An O atom (bonded to 1 In and 3 Ga at 1.92 to 2.54 Å) in a-InGaZnO₄ (cooling rate 270 K/ps) (sample 4, generated by quenching, no defect introduced) was studied in r2SCAN with semicore states (remark: such values missed their lab check; a learned potential made the glass), where its ¹⁷O NMR quadrupolar coupling parameter C_Q equals 2.35 MHz.
An O atom (bonded to 2 In and 2 Zn; 2.61 Å from the defect) at an O vacancy holding two H (charge 0; as two H on metals; the missing O was bonded to 1 In, 1 Ga and 2 Zn; nearest metals In at 1.9 Å, Ga at 2.0 Å, Zn at 2.1 Å, Zn at 2.2 Å and Zn at 3.6 Å) in amorphous In-Ga-Zn oxide (In:Ga:Zn = 2:1:1) was studied in HSE06 on r2SCAN geometries (remark: such values missed their lab check; a learned potential made the glass), where its ¹⁷O NMR quadrupolar coupling parameter C_Q equals -2.61 MHz.